NdP<sub>3</sub>O<sub>9</sub> (C222<sub>1</sub>), (0 1 0) surface, outermost layer 2 O, subsurface 2 P by r²SCAN => surface energy 0.7 J/m2
BaCaAg (P2<sub>1</sub>/c), (0 1 0) surface, outermost layer Ag, subsurface Ba by r²SCAN => surface energy 0.5 J/m2
Co<sub>2</sub>B<sub>2</sub>O<sub>5</sub> (P-1), (1 0 -1) surface, outermost layer O, subsurface Co by r2SCAN+U => surface energy 0.7 J/m2
LaPdIn4 (Cmcm), (112) surface, ending in In over Pd by r²SCAN => surface energy 0.8 J/m2
Ca<sub>5</sub>P<sub>8</sub> (C2/m), (0 1 0) surface, outermost layer Ca, subsurface Ca and 2 P by r²SCAN => surface energy 0.7 J/m2
Al<sub>2</sub>TiO<sub>5</sub> (Cmc2<sub>1</sub>), (1 0 0) surface, outermost layer Al<sub>2</sub>TiO<sub>5</sub>, subsurface Al<sub>2</sub>TiO<sub>5</sub> by r²SCAN => surface energy 1.2 J/m2
VTe<sub>4</sub> (P4/mcc), (1 0 1) surface, outermost layer Te, subsurface Te and V by r2SCAN+rVV10 => surface energy 0.4 J/m2
PdAu<sub>4</sub>In<sub>2</sub> (Cmmm), (0 1 0) surface, outermost layer a half layer of PdIn<sub>2</sub>, subsurface 4 Au by r²SCAN => surface energy 0.9 J/m2
Ca6Sb3P (P21/c), (010) surface, ending in Ca over Ca and CaSb by r2SCAN+rVV10 => surface energy 0.7 J/m2
NiIrCuGa (F-43m), (110) surface, ending in NiIrCuGa over NiIrCuGa by r²SCAN => surface energy 1.9 J/m2
UFe3B2 (P6/mmm), (11-20)-oriented surface, top layer half a layer of Fe, then UFeB2 by r²SCAN => surface energy 2.5 J/m2
Cs<sub>2</sub>HgI<sub>4</sub> (P2<sub>1</sub>/m), (1 0 -1) surface, outermost layer Cs, subsurface I by r2SCAN+rVV10 => surface energy 0.1 J/m2
CuMg<sub>2</sub>GaS<sub>4</sub> (I-42m), (0 0 1) surface, outermost layer a half layer of Mg, subsurface 2 S by r²SCAN => surface energy 1.1 J/m2
Ba<sub>3</sub>Ag<sub>4</sub>Bi<sub>4</sub> (Immm), (1 0 0) surface, outermost layer Ba<sub>3</sub>Ag<sub>4</sub>Bi<sub>4</sub>, subsurface Ba<sub>3</sub>Ag<sub>4</sub>Bi<sub>4</sub> by r2SCAN+rVV10 => surface energy 0.8 J/m2
Nb<sub>5</sub>MoSn<sub>2</sub> (P-4m2), (0 0 1) surface, outermost layer a half layer of Nb, subsurface Nb<sub>2</sub>Sn by r²SCAN => surface energy 2.1 J/m2
PaPt5 (F-43m), (100) surface, ending in half a plane of Pt over 2 Pt by r²SCAN => surface energy 1.9 J/m2
Pr<sub>5</sub>Sn<sub>3</sub> (P6<sub>3</sub>/mcm), (10-11) surface, outermost layer Sn, subsurface a half layer of Pr and Pr by r²SCAN => surface energy 1.0 J/m2
Ga2GeO5 (Pnnm), (011) surface, ending in O over GaO2 by r²SCAN => surface energy 1.3 J/m2
NiSn(SO4)2 (C2/m), (001) surface, ending in half a plane of Sn over O by r2SCAN+U => surface energy 0.2 J/m2
Sr<sub>5</sub>CaO<sub>6</sub> (C2/m), (1 1 1) surface, outermost layer Sr<sub>2</sub>O<sub>2</sub>, subsurface SrCaO<sub>2</sub> by r²SCAN => surface energy 1.0 J/m2
Y<sub>5</sub>PTe<sub>5</sub> (C2/m), (0 0 1) surface, outermost layer a half layer of Te, subsurface Te and Y by r2SCAN+rVV10 => surface energy 0.7 J/m2
HgCd5O6 (C2/m), (10-1) surface, ending in HgCd5O6 over HgCd5O6 by r²SCAN => surface energy 0.7 J/m2
YMgGa (P-62m), (10-10) surface, outermost layer Y, subsurface Ga by r²SCAN => surface energy 1.4 J/m2
La5ZnTe4 (I4/m), (310) surface, ending in La5ZnTe4 over La5ZnTe4 by r2SCAN+rVV10 => surface energy 0.6 J/m2
HfZr<sub>4</sub>TiSi<sub>4</sub> (P4/m), (1 0 0) surface, outermost layer a half layer of Hf, subsurface Si by r²SCAN => surface energy 2.2 J/m2
Sc3ZnAl3Ge2 (P-62m), (10-10) surface, ending in Sc over Ge by r²SCAN => surface energy 1.2 J/m2
HfNiCuIn (F-43m), (1 1 0) surface, outermost layer HfNiCuIn, subsurface HfNiCuIn by r²SCAN => surface energy 1.7 J/m2
C<sub>16</sub>H<sub>14</sub>CaN<sub>2</sub>O<sub>4</sub> (C2/c), (1 1 0) surface, outermost layer a half layer of H, subsurface H by r2SCAN+rVV10 => surface energy 0.1 J/m2
CsBi<sub>2</sub>Br<sub>7</sub> (P-1), (0 1 0) surface, outermost layer Br, subsurface Br and Cs by r2SCAN+rVV10 => surface energy 0.1 J/m2
DyCuAs<sub>2</sub> (P4/nmm), (1 0 2) surface, outermost layer CuAs, subsurface Dy by r²SCAN => surface energy 0.9 J/m2
Sr<sub>2</sub>Co(PO<sub>4</sub>)<sub>2</sub> (P2<sub>1</sub>/c), (1 0 0) surface, outermost layer a half layer of Sr<sub>2</sub>O<sub>2</sub>, subsurface PO by r2SCAN+U => surface energy 0.8 J/m2
Ag6VF12 (R-3), (0001) surface, ending in 3 F over 3 F and 3 Ag by r²SCAN => surface energy 0.2 J/m2